First-principles data

HgSnN2 [P3m1] by PET-OMat-S (machine-learned potential) → elastic constant C44 29.99 GPa, Poisson's ratio (Hill average) 0.344, longitudinal speed of sound in a polycrystal 4.099 km/s, transverse speed of sound in a polycrystal 2.000 km/s, elastic Debye temperature 260.3 K
InGaS3 [R3c] by PET-OMat-S (machine-learned potential) → elastic constant C44 8.02 GPa, Poisson's ratio (Hill average) 0.379, longitudinal speed of sound in a polycrystal 4.503 km/s, transverse speed of sound in a polycrystal 1.991 km/s, elastic Debye temperature 243.2 K